With DFT (PBE), we obtain for Ni$_2$HfSi$_2$ in I4/mmm, #139 ((001) in-plane biaxial strain of +1%) an average DOS within approximately ±0.2 eV of the Fermi level of 0.501 states/eV per atom.